crystal, space group, method, mean electron effective mass [m_e]
BaFeO4, Pnma, r²SCAN+U, 6.40
SrLaMnFeO6, Pmma, r²SCAN+U, 0.73
Rb2KAlH6, Fm-3m, r²SCAN, 0.41
Cs2Sb4S7, P21/c, r²SCAN+rVV10, 0.59
Se2F, P1, r²SCAN+rVV10, 0.61
SrSe3, Aea2, r²SCAN+rVV10, 0.51
KCaInCl4, I4mm, r²SCAN+rVV10, 0.96
C7H10CuF6NS2, C2/c, r²SCAN+rVV10, 8.20
Rb2CuMnS4, Fddd, r²SCAN+rVV10, 1.10
CsRb2Ag3Sb2, R-3m, r²SCAN+rVV10, 0.33
AgZnF5, P-1, r²SCAN, 3.20
RbNiPaS3, Cmcm, r²SCAN, 12.00